First-principles data

1. HgH2 [Cmc21]: r2SCAN+D4 theoretical band gap 2.93 eV
2. (SeCl3)(SO3Cl) [R-3]: DD-RSH-CAM with spin-orbit coupling theoretical band gap 5.17 eV
3. Sr3Dy2O6 [R-3c]: HSE06 (remark: 4f levels left out) theoretical band gap 5.05 eV
4. NaLuMo2O8 [I-4]: r²SCAN theoretical band gap 3.44 eV
5. ThVO4 [I41/amd]: HSE06 theoretical band gap 2.49 eV
6. K2NaCu3P2 [R3m]: DD-r2SCANH with spin-orbit coupling theoretical band gap 1.77 eV
7. PdSnF8 [Imm2]: r2SCAN+rVV10 theoretical band gap 1.20 eV
8. ZrAsTe [Immm]: r²SCAN theoretical band gap 0.00 eV
9. KLaTi2O6 [I-42m]: HSE06 theoretical band gap 3.44 eV
10. Ag2CdO4 [I41/a]: HSE06 theoretical band gap 2.15 eV
11. ZrNi4Si2 [P42/mnm], ISPIN = 1: r²SCAN theoretical band gap 0.00 eV
12. KPmF4 [P4/mmm]: HSE06 (remark: 4f levels left out) theoretical band gap 8.91 eV
13. LaTiTaO6 [C2]: HSE06 theoretical band gap 5.32 eV
14. beta-KBH4: evGW0 theoretical band gap 10.21 eV
15. Li4SiO4 [P-43n]: PBE0 theoretical band gap 8.33 eV
16. Ta2ReB3 [Cmcm]: PBE theoretical band gap 0.00 eV